Li2Mn3NbO8 in C2/m, Ge incorporated on the Mn sublattice (Ge(Mn)) (site 2 of 2), site fraction 1/6 by DFT-PBE -> ΔE_sub 1.02 eV
Zn3CdSe4 in P-43m, Mg substituting for Cd, 1 in 4 by PET-OMAD-S (machine-learned potential) -> ΔE_sub -1.29 eV
W2MoGe2Si4 in Fmm2, Ti incorporated on the W sublattice (Ti(W)) (next to 2 Ge and 8 Si), site fraction 1/6 by optB88-vdW (remark: doubtful: it includes the strain energy of another functional's geometry) -> ΔE_sub -0.76 eV
2H-SnS2 in P-3m1, Br substituting for S, under +1.6% of biaxial strain in the (0001) plane, 1 in 18 by PBE+D3(BJ) -> ΔE_sub -0.02 eV
Hf2S2SeTe in P3m1, Zr substituting for Hf (6-fold site), 1 in 8 by DFT-r2SCAN (remark: doubtful: it includes the strain energy of another functional's geometry) -> ΔE_sub -0.06 eV
Co4GeSi3 in R3, Ni incorporated on the Co sublattice (Ni(Co)) (next to 6 Co, 1 Ge and 6 Si), site fraction 1/16 by MACE-MPA-0 (machine-learned potential) -> ΔE_sub 0.18 eV
TiSnS4 in P2/m, Hf incorporated on the Ti sublattice (Hf(Ti)), site fraction 1/4 by MACE-MPA-0 (machine-learned potential) (remark: doubtful: it includes the strain energy of another functional's geometry) -> ΔE_sub -0.94 eV
BaCu2Se2 in I4/mmm, Br incorporated on the Se sublattice (Br(Se)), site fraction 1/10 by DFT-r2SCAN (remark: doubtful: it includes the strain energy of another functional's geometry) -> ΔE_sub 0.90 eV
MgZnO2 in Cm, La substituting for Mg (site 2 of 3), 1 in 6 by revTPSS (remark: doubtful: it includes the strain energy of another functional's geometry) -> ΔE_sub 0.52 eV
ZrTa2C3 in P-3m1, N incorporated on the C sublattice (N(C)) (site 2 of 4), site fraction 1/18 by PET-OMat-S (machine-learned potential) -> ΔE_sub -1.38 eV
YScN2 in P4/mmm, O incorporated on the N sublattice (O(N)) (next to 4 Sc and 2 Y), site fraction 1/16 by DFT-PBEsol -> ΔE_sub -3.23 eV
ScAlSe3 in P3m1, Sn incorporated on the Al sublattice (Sn(Al)), site fraction 1/7 by r2SCAN+D3(BJ) -> ΔE_sub 2.24 eV
Mo2SeTe3 in P3m1, Bi incorporated on the Se sublattice (Bi(Se)), site fraction 1/4 by rev-vdW-DF2 -> ΔE_sub 1.80 eV
BaZnOS in Cmcm, La incorporated on the Ba sublattice (La(Ba)), site fraction 1/8 by DFT-PBEsol -> ΔE_sub 0.56 eV
GaAlBAs3 in P3m1, In incorporated on the Ga sublattice (In(Ga)), site fraction 1/9 by DFT-r2SCAN -> ΔE_sub 0.71 eV
rock-salt InN in Fm-3m, W substituting for In, 1 in 16 by PET-MAD-S 1.6 (machine-learned potential) -> ΔE_sub 0.40 eV
NbWS4 in P-6m2, Br incorporated on the S sublattice (Br(S)) (next to 3 W), site fraction 1/16 by PBE+D3(BJ) -> ΔE_sub 1.02 eV
In2AlAs2Sb in Imm2, Pb incorporated on the In sublattice (Pb(In)) (next to 4 As), site fraction 1/10 by DFT-r2SCAN (remark: doubtful: it includes the strain energy of another functional's geometry) -> ΔE_sub 1.28 eV
Li6CdTl5 in P3m1, Ge substituting for Tl (site 5 of 5), 1 in 15 by DFT-PBE -> ΔE_sub -0.01 eV
simple cubic Ge in Pm-3m, Sn substituting for Ge, 1 in 32 by SevenNet-l3i5 (machine-learned potential) -> ΔE_sub 0.15 eV
In2GaAl2Sb5 in Cm, Cd substituting for In, 1 in 6 by DFT (LDA) (remark: doubtful: it includes the strain energy of another functional's geometry) -> ΔE_sub 0.47 eV
Pb2ZrTiO6 in P4mm, Bi substituting for Ti, 1 in 4 by DFT (LDA) (remark: doubtful) -> ΔE_sub 7.64 eV
BaCu2PAs in I4mm, Si incorporated on the As sublattice (Si(As)), site fraction 1/5 by DFT-PBEsol -> ΔE_sub 0.44 eV
rock-salt HfC in Fm-3m, Sc substituting for Hf, 1 in 16 by DFT-PBE (remark: doubtful: it includes the strain energy of another functional's geometry) -> ΔE_sub 0.97 eV
SiO2 in P1, B incorporated on the Si sublattice (B(Si)) (site 1 of 4), site fraction 1/8 by DFT-r2SCAN (remark: doubtful: it includes the strain energy of another functional's geometry) -> ΔE_sub 4.44 eV
Ru2Pt in R32, Au incorporated on the Ru sublattice (Au(Ru)) (next to 6 Pt and 6 Ru), site fraction 1/16 by MACE-MPA-0 (machine-learned potential) -> ΔE_sub 1.28 eV
CdSnSb2 in R3m, P incorporated on the Sb sublattice (P(Sb)) (next to 1 Cd and 3 Sn), site fraction 1/14 by DFT-PBE -> ΔE_sub 0.41 eV
4H-SiC in P63mc, B substituting for C (site 2 of 2), 1 in 16 by MACE-MPA-0 (machine-learned potential) -> ΔE_sub 1.67 eV
Zn6S2Se3Te in Pm, P incorporated on the Se sublattice (P(Se)) (site 3 of 3), site fraction 1/6 by DFT-PBEsol -> ΔE_sub 1.57 eV
PtTe in R-3m, In substituting for Pt, 1 in 14 by PET-OMat-S (machine-learned potential) -> ΔE_sub 0.84 eV
LiNaAg2O2 in C2/c, Pb incorporated on the Li sublattice (Pb(Li)), site fraction 1/4 by DFT-PBE -> ΔE_sub 2.62 eV
HfNbC2 in R-3m, Mo incorporated on the Nb sublattice (Mo(Nb)), site fraction 1/7 by AM05 (remark: doubtful: it includes the strain energy of another functional's geometry) -> ΔE_sub 1.19 eV